First-principles data

dissociation of adsorbed H2 into 2 adsorbed H atoms on Rh(111) at a H precoverage of 13.9 nm⁻² (1.01 nm² cell) was studied in RPBE//rev-vdW-DF2 (remark: the saddle is mainly another motion than the bond's breaking), where its forward activation barrier from the adsorbed reactant equals 0.00 eV, its reverse reaction barrier with respect to separately adsorbed products equals 0.71 eV, its apparent activation energy relative to the gas-phase reactant equals 0.08 eV and its TS energy shift, covered minus clean surface, gas-referenced equals 0.27 eV.

Within rev-vdW-DF2, the reaction SiF2* → SiF* + F* on Mo(321) (remark: this method missed its lab check) is found to have a forward activation barrier from the adsorbed reactant of 0.17 eV and an apparent activation energy relative to the gas-phase reactant of -2.79 eV.

the O-transfer step from adsorbed CH3CO to the Ru(10-11) surface, CH3CO* → CH3C* + O* was studied in rev-vdW-DF2 (remark: this method missed its lab check), where its forward activation barrier from the adsorbed reactant equals 0.52 eV.

Within r2SCAN+rVV10//rev-vdW-DF2, the reaction Ti(N(CH3)2)2Cl2* → Ti(N(CH3)2)Cl2* + N(CH3)2* on Si-terminated C54-TiSi2(111) precovered with 17.6 Si per nm² (1.36 nm² cell) (remark: the same calculation in rev-vdW-DF2 missed its lab check on clean surfaces' barriers; the surface itself rearranges; the layer rearranges into a lower form than its reference; the layer has a lower arrangement that the search missed; the saddle has no imaginary mode on a rigid slab; counts from the reactant's rearranged layer; the search may have missed a lower arrangement of the layer; DFT didn't follow the whole path) is found to have a forward activation barrier from the adsorbed reactant of 0.20 eV and a reverse reaction barrier with respect to separately adsorbed products of 1.86 eV.

Within r2SCAN+rVV10//rev-vdW-DF2, SiH3SiH2SiH2* dissociation to SiH3SiH2* + SiH2* on Si-terminated MoSi2(112) (tetragonal phase) (remark: the same calculation in rev-vdW-DF2 missed its lab check) is found to have a forward activation barrier from the adsorbed reactant of 0.63 eV.

the H-transfer step from adsorbed IrHCl2 to the Ir(111) surface, IrHCl2* → IrCl2* + H* was studied in optB88-vdW//rev-vdW-DF2 (remark: the same calculation in rev-vdW-DF2 missed its lab check), where its forward activation barrier from the adsorbed reactant equals 0.35 eV.